Calculated properties

compound & symmetry & case & functional & remark & result & observed \\
\hline
CaLaPdCu intermetallic & #216 & - & DFT-PBEsol & - & density of states N(E) averaged over approximately E_F ± 0.2 eV 0.648 states/eV per atom; average Fermi velocity 4.973 10⁵ m/s; G_VRH 24.64 GPa; E_VRH 65.46 GPa; C11 95.47 GPa; C12 47.60 GPa & - \\
Ti2Nb2SeS & #74 & shear strain of +1.12% between the [010] and [001] directions & r2SCAN+D3(BJ) & - & density of states N(E) averaged over approximately E_F ± 0.4 eV 0.590 states/eV per atom; strain energy per atom 0.251 meV per atom; τ 0.413 GPa & - \\
copper gallium telluride (CuGa5Te8) & #111 & - & DFT-HSE06 & - & calculated E_g (direct) 1.090 eV & - \\
Hf3ZrCN3 & #221 & -0.8% equibiaxial strain in (110) & DFT-PBEsol & - & lowest Γ-point phonon frequency excluding acoustic modes (imaginary reported as negative) 153.1 cm-1 & - \\
copper arsenide (Cu2As) & #129 & - & DFT-r2SCAN & - & lowest Γ-point phonon frequency excluding acoustic modes (imaginary reported as negative) 67.47 cm-1 & - \\
MnCoNi4 intermetallic & #25 & under 5 GPa pressure & MEAM (force field) & without LO-TO splitting & highest-frequency Γ mode without LO–TO splitting 326 cm-1 & - \\
half-Heusler ZrRuTe & - & - & DFT-r2SCAN & - & lattice parameter a 6.294 Å; crystal density 8.521 g/cc; mean distance to the closest neighbouring atom 2.725 Å & - \\
ScHfAuZn intermetallic & #99 & - & DFT-HSE06 & - & calculated bandgap energy 0.00 eV & - \\
barium cobalt oxide (Ba3CoO6) & #12 & - & DFT-r2SCAN & - & crystal density 5.960 g/cc; mean distance to the closest neighbouring atom 2.074 Å; lattice parameter a 10.23 Å; unit-cell parameter b 5.938 Å; c lattice constant 6.243 Å; ∠(a, c) of the conventional cell 123.6 degrees & - \\
rocksalt MgSe & #225 & -1.5% [111] uniaxial strain & DFT-r2SCAN & - & calculated E_g (direct) 3.375 eV & unstrained MgSe (zinc blende, F-43m): band gap 4.05 eV (300 K) \\
NbHf2SiC4 & #156 & - & DFT-HSE06 & - & average volume per atom 14.0 Å3/atom & - \\
manganese zinc selenide (MnZnSe2) & #115 & - & PBEsol+DMFT & - & largest persistent d-electron local moment in the paramagnet 4.732 μB; largest instantaneous d-shell moment m_inst 4.760 μB & - \\